Relaxed structures from a DFT study of a free-standing (-111) film of 6 cation layers cut from monoclinic (P21/c) Hf0.5Zr0.5O2; Hf and Zr in alternate planes, bare, doped with 1 N for O and 1 F for O per 44 Å² cell

They can include metastable forms, forms that only their symmetry keeps from distorting, and reference structures, such as a clean host or a free molecule. Many lattices were held, and may come from another functional. Learned potentials proposed many of the starting structures, and made any amorphous part.

A film (1 F, 12 Hf, 1 N, 46 O and 12 Zr atoms), relaxed in r2SCAN+rVV10:
72
Lattice="6.7262 0 0 3.2387 6.5365 0 0 0 32.3" pbc="T T F"
O 8.504 4.361 7.008
O 5.562 3.511 7.451
O 0.275 0.181 7.557
O 3.408 2.319 7.864
Zr 3.539 4.455 7.868
Hf 5.396 1.565 8.171
O 7.283 6.499 8.211
Zr 2.083 0.859 8.435
Hf 7.143 4.449 8.456
O 7.344 2.31 8.95
O 5.168 5.408 9.149
O 2.365 4.52 9.495
O 5.131 1.876 10.125
O 2.377 1.144 10.515
O 6.893 4.254 10.731
Zr 7.112 2.069 11.06
O 0.201 0.01 11.151
Hf 5.386 5.629 11.28
Zr 8.856 4.997 11.475
O 4.098 4.08 11.623
Hf 3.864 2.062 11.754
O 7.338 6.419 12.043
O 1.91 2.964 12.27
O 5.795 2.151 12.626
O 5.157 6.082 13.291
O 9.1 5.269 13.682
O 3.627 1.852 13.889
Zr 7.111 6.181 14.192
O 6.92 4.136 14.288
Hf 2.135 3.262 14.46
Zr 5.611 2.594 14.634
O 0.848 1.693 14.765
Hf 3.873 6.2 14.878
O 4.1 4.014 15.199
O 5.388 0.578 15.415
O 5.81 6.273 15.778
O 1.91 3.685 16.442
O 5.865 2.877 16.841
O 3.63 5.999 17.032
O 3.687 1.747 17.449
Zr 3.871 3.796 17.359
Hf 5.626 0.867 17.601
Zr 2.379 0.198 17.768
O 7.575 5.839 17.906
Hf 7.366 3.815 18.041
O 0.862 1.62 18.351
O 5.392 4.726 18.573
O 2.565 3.888 18.917
O 5.42 1.235 19.615
O 2.618 0.485 19.979
O 7.118 3.59 20.196
Zr 7.368 1.39 20.482
O 3.69 5.902 20.646
Hf 5.616 4.993 20.755
O 4.322 3.416 20.999
Zr 2.365 4.356 20.966
Hf 4.123 1.392 21.192
O 7.544 5.764 21.502
O 2.151 2.27 21.742
O 6.071 1.608 22.124
O 5.423 5.269 22.791
N 2.546 4.572 23.092
O 3.889 1.125 23.321
Zr 7.432 5.471 23.694
Hf 2.41 2.576 23.798
Zr 5.851 1.856 24.107
O 1.109 0.991 24.232
O 7.223 3.439 24.26
Hf 4.051 5.42 24.259
O 4.179 3.291 24.743
O 8.898 6.447 24.867
F 5.923 5.571 25.292

A film (1 F, 12 Hf, 1 N, 46 O and 12 Zr atoms), relaxed in r2SCAN+rVV10:
72
Lattice="6.7262 0 0 3.2387 6.5365 0 0 0 32.3" pbc="T T F"
O 8.497 4.355 7.013
O 5.554 3.505 7.455
O 0.268 0.173 7.561
O 3.4 2.312 7.868
Zr 3.532 4.448 7.874
Hf 5.389 1.558 8.175
O 7.276 6.492 8.217
Zr 2.076 0.851 8.439
Hf 7.136 4.442 8.461
O 7.337 2.303 8.953
O 5.16 5.401 9.154
O 2.358 4.511 9.5
O 5.123 1.871 10.128
O 2.37 1.138 10.518
O 6.885 4.248 10.735
Zr 7.106 2.063 11.062
O 0.193 0.004 11.154
Hf 5.378 5.623 11.286
Zr 8.848 4.992 11.479
O 4.091 4.074 11.629
Hf 3.857 2.056 11.756
O 7.33 6.413 12.048
O 1.902 2.958 12.272
O 5.788 2.143 12.627
O 5.149 6.077 13.297
O 9.092 5.264 13.686
O 3.62 1.847 13.891
Zr 7.102 6.176 14.199
O 6.911 4.131 14.294
Hf 2.127 3.258 14.46
Zr 5.604 2.583 14.633
O 0.84 1.689 14.764
Hf 3.862 6.199 14.885
O 4.096 4.009 15.199
O 5.38 0.573 15.419
O 5.801 6.273 15.787
O 1.908 3.678 16.441
O 5.855 2.871 16.84
O 3.62 5.993 17.036
Zr 3.872 3.791 17.346
O 3.682 1.744 17.464
Hf 5.617 0.86 17.624
Zr 2.371 0.197 17.779
O 7.566 5.83 17.912
Hf 7.346 3.806 18.031
O 0.863 1.618 18.344
O 5.379 4.724 18.571
O 2.559 3.889 18.91
O 5.424 1.219 19.628
O 2.612 0.48 20.013
O 7.107 3.584 20.165
Zr 7.358 1.382 20.488
O 3.677 5.88 20.62
Hf 5.609 4.987 20.757
Zr 2.363 4.333 20.9
O 4.319 3.416 21.022
Hf 4.117 1.387 21.255
O 7.56 5.709 21.511
O 2.127 2.334 21.741
O 6.118 1.579 22.128
O 5.36 5.358 22.771
O 2.588 4.599 23.06
N 3.897 1.148 23.36
Zr 7.395 5.551 23.674
Hf 2.416 2.535 23.811
Zr 5.806 1.865 24.103
O 7.179 3.491 24.09
Hf 4.07 5.457 24.292
O 1.112 1.045 24.363
O 4.108 3.405 24.79
O 8.941 6.377 24.838
F 5.919 5.587 25.287

A film (1 F, 12 Hf, 1 N, 46 O and 12 Zr atoms), relaxed in r2SCAN+rVV10:
72
Lattice="6.7262 0 0 3.2387 6.5365 0 0 0 32.3" pbc="T T F"
O 8.495 4.376 7.001
O 5.552 3.526 7.444
O 0.265 0.195 7.551
O 3.398 2.333 7.857
Zr 3.53 4.469 7.862
Hf 5.386 1.58 8.164
O 7.274 6.514 8.204
Zr 2.074 0.873 8.428
Hf 7.134 4.464 8.45
O 7.335 2.325 8.942
O 5.158 5.422 9.143
O 2.355 4.534 9.489
O 5.121 1.891 10.117
O 2.367 1.159 10.507
O 6.883 4.27 10.724
O 0.191 0.025 11.144
Zr 7.103 2.084 11.051
Hf 5.376 5.644 11.274
Zr 8.846 5.013 11.469
O 4.088 4.095 11.618
Hf 3.854 2.077 11.746
O 7.328 6.434 12.037
O 1.9 2.979 12.262
O 5.785 2.164 12.617
O 5.146 6.098 13.286
O 9.089 5.286 13.676
O 3.617 1.869 13.881
Zr 7.099 6.197 14.189
O 6.908 4.153 14.281
Hf 2.123 3.279 14.453
Zr 5.6 2.608 14.621
O 7.563 1.71 14.754
Hf 3.862 6.219 14.873
O 4.092 4.03 15.191
O 5.377 0.595 15.409
O 5.799 6.292 15.777
O 1.9 3.702 16.434
O 5.853 2.89 16.828
O 3.617 6.014 17.024
Zr 3.868 3.81 17.341
O 3.676 1.763 17.449
Hf 5.616 0.88 17.599
Zr 2.365 0.213 17.772
O 7.565 5.853 17.908
Hf 7.34 3.828 18.028
O 0.853 1.637 18.346
O 5.377 4.742 18.559
O 2.552 3.904 18.903
O 5.41 1.263 19.606
O 2.614 0.5 19.995
O 7.105 3.616 20.174
Zr 7.352 1.409 20.493
O 3.673 5.912 20.602
Hf 5.61 5.02 20.781
Zr 2.355 4.371 20.894
O 4.311 3.441 21.008
Hf 4.123 1.413 21.192
O 7.571 5.762 21.523
O 2.135 2.338 21.728
O 6.074 1.597 22.113
O 5.362 5.378 22.765
O 2.587 4.581 23.032
O 3.866 1.167 23.287
Zr 7.423 5.525 23.74
Hf 2.402 2.582 23.794
Zr 5.831 1.838 24.129
O 7.26 3.49 24.199
O 1.17 1.044 24.257
Hf 4.034 5.488 24.303
O 4.122 3.344 24.724
N 8.907 6.438 24.828
F 5.882 5.59 25.299

A film (1 F, 12 Hf, 1 N, 46 O and 12 Zr atoms), relaxed in r2SCAN+rVV10:
72
Lattice="6.7262 0 0 3.2387 6.5365 0 0 0 32.3" pbc="T T F"
O 8.49 4.378 7.011
O 5.546 3.529 7.454
O 0.259 0.2 7.561
O 3.392 2.34 7.876
Zr 3.524 4.474 7.872
Hf 5.38 1.584 8.176
O 7.266 6.518 8.209
Zr 2.067 0.877 8.44
Hf 7.128 4.468 8.459
O 7.328 2.33 8.955
O 5.152 5.427 9.152
O 2.347 4.543 9.497
O 5.115 1.892 10.13
O 2.36 1.162 10.519
O 6.877 4.273 10.735
Zr 7.095 2.087 11.065
O 0.184 0.029 11.157
Hf 5.369 5.647 11.284
Zr 8.84 5.015 11.477
O 4.08 4.098 11.622
Hf 3.848 2.081 11.758
O 7.322 6.438 12.048
O 1.892 2.983 12.275
O 5.778 2.173 12.631
O 5.138 6.097 13.293
O 9.083 5.284 13.685
O 3.609 1.872 13.892
Zr 7.094 6.199 14.194
O 6.904 4.155 14.305
Hf 2.117 3.279 14.465
Zr 5.592 2.608 14.641
O 7.556 1.711 14.764
Hf 3.85 6.221 14.88
O 4.084 4.032 15.21
O 5.368 0.597 15.417
O 5.788 6.297 15.773
O 1.899 3.685 16.454
O 5.852 2.885 16.85
O 3.61 6.023 17.033
Zr 3.854 3.811 17.363
O 3.668 1.767 17.465
Hf 5.606 0.884 17.631
Zr 2.355 0.213 17.756
O 7.551 5.848 17.891
Hf 7.346 3.825 18.042
O 0.857 1.635 18.385
O 5.365 4.737 18.569
O 2.559 3.95 18.945
O 5.39 1.253 19.628
O 2.629 0.441 19.945
O 7.077 3.619 20.177
Zr 7.384 1.408 20.53
Hf 5.666 5.078 20.742
O 3.705 5.892 20.742
F 4.384 3.422 20.869
Zr 2.277 4.36 20.972
Hf 4.098 1.292 21.234
O 7.536 5.763 21.498
N 2.239 2.334 21.671
O 5.999 1.706 22.107
O 5.412 5.16 22.759
O 2.553 4.564 23.094
O 3.881 1.029 23.348
Hf 2.395 2.517 23.727
Zr 7.272 5.45 23.948
O 1.089 0.951 24.083
Zr 5.83 1.811 24.111
O 7.26 3.376 24.266
Hf 4.135 5.422 24.313
O 4.184 3.231 24.643
O 8.935 6.398 24.883
O 5.871 5.566 25.289

A film (1 F, 12 Hf, 1 N, 46 O and 12 Zr atoms), relaxed in r2SCAN+rVV10:
72
Lattice="6.7262 0 0 3.2387 6.5365 0 0 0 32.3" pbc="T T F"
O 8.504 4.372 7.009
O 5.562 3.523 7.452
O 0.275 0.19 7.556
O 3.407 2.327 7.854
Zr 3.539 4.465 7.869
Hf 5.396 1.575 8.17
O 7.285 6.51 8.22
Zr 2.082 0.871 8.433
Hf 7.144 4.459 8.457
O 7.344 2.32 8.948
O 5.166 5.419 9.148
O 2.367 4.525 9.497
O 5.129 1.891 10.123
O 2.376 1.156 10.512
O 6.893 4.265 10.729
Zr 7.111 2.081 11.06
O 0.201 0.022 11.152
Hf 5.387 5.64 11.273
Zr 8.856 5.009 11.478
O 4.098 4.093 11.626
Hf 3.863 2.075 11.753
O 7.337 6.432 12.04
O 1.91 2.976 12.27
O 5.793 2.164 12.623
O 5.163 6.084 13.288
O 9.095 5.286 13.688
O 3.627 1.864 13.889
Zr 7.101 6.195 14.195
O 6.917 4.151 14.287
Hf 2.132 3.274 14.469
Zr 5.607 2.621 14.631
O 7.565 1.703 14.752
Hf 3.888 6.207 14.873
O 4.093 4.024 15.202
O 5.386 0.592 15.425
O 5.814 6.304 15.784
O 1.897 3.666 16.45
O 5.852 2.874 16.831
O 3.624 5.998 17.009
Zr 3.846 3.797 17.381
Hf 5.62 0.848 17.513
O 3.685 1.749 17.494
Zr 2.35 0.208 17.815
O 7.578 5.854 17.915
Hf 7.343 3.818 18.066
O 7.495 1.591 18.397
O 5.381 4.737 18.549
O 2.535 3.917 18.926
F 5.321 1.242 19.606
O 2.629 0.47 19.963
O 7.076 3.576 20.173
Zr 7.424 1.426 20.605
O 3.661 5.919 20.645
Hf 5.586 4.99 20.791
O 4.332 3.394 20.964
Zr 2.331 4.336 21.011
Hf 4.002 1.38 21.327
O 7.522 5.743 21.521
N 2.137 2.297 21.784
O 6.001 1.583 22.12
O 5.344 5.337 22.777
O 2.557 4.585 23.134
O 3.855 1.103 23.386
Hf 2.368 2.571 23.826
Zr 7.267 5.5 23.9
Zr 5.815 1.846 24.133
O 7.199 3.434 24.19
O 1.077 1.035 24.294
Hf 4.135 5.474 24.374
O 4.175 3.279 24.707
O 8.905 6.433 24.88
O 5.896 5.585 25.291

A film (1 F, 12 Hf, 1 N, 46 O and 12 Zr atoms), relaxed in r2SCAN+rVV10:
72
Lattice="6.7262 0 0 3.2387 6.5365 0 0 0 32.2" pbc="T T F"
O 8.493 4.365 6.984
O 5.55 3.515 7.427
O 0.263 0.185 7.534
O 3.396 2.324 7.843
Zr 3.528 4.459 7.845
Hf 5.384 1.569 8.149
O 7.271 6.503 8.188
Zr 2.071 0.863 8.412
Hf 7.132 4.453 8.433
O 7.332 2.314 8.927
O 5.156 5.412 9.126
O 2.353 4.524 9.472
O 5.119 1.88 10.103
O 2.365 1.149 10.492
O 6.881 4.259 10.708
Zr 7.1 2.073 11.038
O 0.188 0.015 11.129
Hf 5.373 5.633 11.256
Zr 8.844 5.001 11.451
O 4.085 4.084 11.598
Hf 3.852 2.067 11.731
O 7.326 6.423 12.019
O 1.897 2.968 12.249
O 5.783 2.157 12.605
O 5.144 6.083 13.266
O 9.087 5.271 13.659
O 3.614 1.857 13.865
Zr 7.099 6.185 14.167
O 6.909 4.141 14.274
Hf 2.122 3.265 14.441
Zr 5.596 2.598 14.614
O 7.561 1.697 14.744
Hf 3.857 6.203 14.853
O 4.086 4.017 15.181
O 5.373 0.582 15.392
O 5.795 6.278 15.749
O 1.903 3.68 16.429
O 5.85 2.88 16.821
O 3.613 6 17.005
Zr 3.854 3.799 17.349
O 3.672 1.75 17.429
Hf 5.61 0.869 17.583
Zr 2.359 0.2 17.733
O 7.559 5.84 17.884
Hf 7.35 3.811 18.018
O 0.847 1.617 18.326
O 5.377 4.731 18.55
O 2.56 3.909 18.928
O 5.408 1.252 19.594
O 2.591 0.496 19.931
O 7.08 3.558 20.144
Zr 7.358 1.396 20.469
Hf 5.695 5.063 20.723
O 3.697 5.892 20.663
F 4.363 3.405 20.929
Zr 2.27 4.423 20.956
Hf 4.13 1.226 21.203
N 7.535 5.746 21.504
O 2.212 2.31 21.689
O 6.047 1.686 22.081
O 5.345 5.162 22.729
O 2.595 4.5 23.058
O 3.885 1.12 23.317
Hf 2.424 2.543 23.778
Zr 7.296 5.465 23.804
O 1.11 0.993 24.117
Zr 5.853 1.828 24.084
O 7.265 3.402 24.214
Hf 4.17 5.432 24.316
O 4.159 3.249 24.723
O 8.945 6.405 24.783
O 5.916 5.602 25.216

A film (1 F, 12 Hf, 1 N, 46 O and 12 Zr atoms), relaxed in r2SCAN+rVV10:
72
Lattice="6.7262 0 0 3.2387 6.5365 0 0 0 32.3" pbc="T T F"
O 8.492 4.378 7.022
O 5.548 3.53 7.463
O 0.263 0.198 7.568
O 3.395 2.339 7.881
Zr 3.527 4.474 7.884
Hf 5.382 1.583 8.181
O 7.268 6.517 8.216
Zr 2.07 0.875 8.446
Hf 7.13 4.468 8.47
O 7.331 2.328 8.96
O 5.155 5.427 9.164
O 2.351 4.543 9.51
O 5.117 1.892 10.134
O 2.363 1.162 10.526
O 6.879 4.273 10.743
Zr 7.1 2.087 11.068
O 0.189 0.029 11.17
Hf 5.373 5.647 11.296
Zr 8.84 5.018 11.491
O 4.084 4.098 11.638
Hf 3.848 2.079 11.762
O 7.322 6.438 12.059
O 1.894 2.984 12.282
O 5.78 2.168 12.63
O 5.145 6.096 13.31
O 9.084 5.29 13.7
O 3.61 1.873 13.897
Zr 7.091 6.203 14.219
O 6.903 4.157 14.3
Hf 2.116 3.283 14.475
Zr 5.59 2.613 14.629
O 7.555 1.713 14.773
Hf 3.861 6.217 14.891
O 4.081 4.029 15.213
O 5.373 0.601 15.434
O 5.805 6.309 15.814
O 1.895 3.706 16.462
O 5.834 2.903 16.816
O 3.594 5.988 17.027
Zr 3.859 3.816 17.373
O 3.699 1.756 17.536
Hf 5.699 0.955 17.607
Zr 2.29 0.265 17.814
F 7.615 5.841 17.865
Hf 7.359 3.682 18.083
N 0.841 1.637 18.367
O 5.45 4.747 18.548
O 2.541 4.032 18.923
O 5.388 1.095 19.63
O 2.624 0.429 19.998
O 7.115 3.566 20.223
Zr 7.356 1.348 20.493
O 3.696 5.866 20.724
Hf 5.621 4.956 20.788
O 4.309 3.369 20.955
Zr 2.356 4.333 20.985
Hf 4.123 1.335 21.219
O 7.554 5.705 21.553
O 2.155 2.264 21.753
O 6.043 1.604 22.131
O 5.381 5.229 22.787
O 2.582 4.498 23.117
O 3.868 1.076 23.328
Hf 2.415 2.515 23.813
Zr 7.291 5.45 23.877
Zr 5.839 1.806 24.113
O 1.112 0.979 24.231
O 7.247 3.381 24.209
Hf 4.163 5.422 24.36
O 4.168 3.22 24.733
O 8.932 6.39 24.842
O 5.917 5.549 25.278

A film (1 F, 12 Hf, 1 N, 46 O and 12 Zr atoms), relaxed in r2SCAN+rVV10:
72
Lattice="6.7262 0 0 3.2387 6.5365 0 0 0 32.3" pbc="T T F"
O 8.512 4.384 6.996
O 5.568 3.538 7.439
O 0.282 0.212 7.547
O 3.415 2.355 7.88
Zr 3.544 4.485 7.86
Hf 5.405 1.592 8.156
O 7.284 6.529 8.18
Zr 2.09 0.887 8.432
Hf 7.149 4.48 8.445
O 7.35 2.34 8.942
O 5.176 5.437 9.142
O 2.361 4.571 9.481
O 5.146 1.876 10.116
O 2.38 1.17 10.514
O 6.899 4.276 10.726
Zr 7.109 2.093 11.054
O 0.207 0.038 11.159
Hf 5.389 5.65 11.281
Zr 8.859 5.033 11.467
O 4.091 4.096 11.584
Hf 3.888 2.078 11.741
O 7.338 6.437 12.042
O 1.915 2.986 12.275
O 5.803 2.205 12.624
O 5.151 6.046 13.294
O 9.096 5.265 13.673
O 3.629 1.858 13.859
Zr 7.091 6.185 14.211
Hf 2.138 3.246 14.371
O 6.932 4.143 14.356
O 0.855 1.706 14.74
Zr 5.592 2.603 14.675
Hf 3.863 6.208 14.9
O 4.013 3.984 15.255
O 5.386 0.591 15.389
O 5.785 6.32 15.768
F 1.826 3.628 16.445
O 5.893 2.846 16.819
O 3.601 5.987 17.015
O 3.686 1.762 17.511
Zr 3.934 3.828 17.482
Hf 5.596 0.854 17.644
Zr 2.362 0.157 17.822
O 7.585 5.792 17.798
Hf 7.242 3.801 18.177
O 0.833 1.6 18.385
N 5.387 4.709 18.625
O 2.503 3.932 18.934
O 5.399 1.182 19.649
O 2.598 0.485 20.028
O 7.107 3.528 20.265
Zr 7.35 1.341 20.54
O 3.653 5.865 20.707
Hf 5.594 4.96 20.788
Zr 2.342 4.325 21.013
O 4.295 3.376 21.073
Hf 4.106 1.339 21.249
O 7.533 5.707 21.541
O 2.128 2.263 21.8
O 6.055 1.544 22.165
O 5.341 5.348 22.804
O 2.561 4.524 23.141
O 3.856 1.101 23.351
Hf 2.397 2.537 23.847
Zr 7.263 5.477 23.889
Zr 5.819 1.826 24.147
O 7.208 3.407 24.164
O 1.1 1.027 24.354
Hf 4.146 5.455 24.389
O 4.154 3.245 24.755
O 8.908 6.41 24.862
O 5.907 5.545 25.304

A film (1 F, 12 Hf, 1 N, 46 O and 12 Zr atoms), relaxed in r2SCAN+rVV10:
72
Lattice="6.7262 0 0 3.2387 6.5365 0 0 0 32.3" pbc="T T F"
O 8.523 4.377 7
O 5.58 3.526 7.443
O 0.295 0.198 7.556
O 3.427 2.336 7.867
Zr 3.558 4.471 7.862
Hf 5.419 1.58 8.163
O 7.303 6.516 8.212
Zr 2.102 0.879 8.445
Hf 7.162 4.464 8.45
O 7.358 2.328 8.947
O 5.188 5.423 9.147
O 2.38 4.536 9.486
O 5.152 1.884 10.121
O 2.392 1.165 10.524
O 6.912 4.269 10.732
O 0.214 0.025 11.134
Zr 7.114 2.085 11.068
Hf 5.4 5.645 11.278
Zr 8.871 5.028 11.46
O 4.105 4.095 11.611
Hf 3.914 2.074 11.755
O 7.342 6.43 12.043
O 1.93 2.98 12.281
O 5.82 2.169 12.635
O 5.15 6.074 13.293
O 9.096 5.279 13.66
O 3.639 1.856 13.885
Zr 7.102 6.191 14.198
O 6.937 4.147 14.333
Hf 2.132 3.247 14.35
Zr 5.602 2.621 14.747
O 0.87 1.711 14.782
Hf 3.862 6.214 14.89
O 3.978 4.009 15.239
O 5.387 0.562 15.411
O 5.784 6.284 15.774
F 1.854 3.657 16.461
N 5.837 2.902 16.874
O 3.619 5.993 17.045
Zr 3.95 3.804 17.412
O 3.613 1.761 17.485
Hf 5.608 0.894 17.616
Zr 2.364 0.202 17.788
O 7.532 5.805 17.849
Hf 7.249 3.805 18.154
O 0.852 1.605 18.405
O 5.354 4.752 18.671
O 2.527 3.897 18.938
O 5.393 1.195 19.642
O 2.597 0.465 20.031
O 7.068 3.559 20.238
Zr 7.345 1.354 20.525
O 3.658 5.876 20.698
Hf 5.595 4.986 20.833
Zr 2.34 4.336 20.976
O 4.297 3.395 21.063
Hf 4.108 1.354 21.229
O 7.536 5.715 21.553
O 2.122 2.286 21.776
O 6.052 1.565 22.154
O 5.345 5.344 22.811
O 2.566 4.54 23.135
O 3.854 1.114 23.338
Hf 2.4 2.555 23.827
Zr 7.274 5.493 23.89
Zr 5.82 1.842 24.134
O 7.211 3.422 24.167
O 1.099 1.037 24.32
Hf 4.141 5.468 24.393
O 4.155 3.258 24.747
O 8.91 6.428 24.866
O 5.906 5.566 25.3
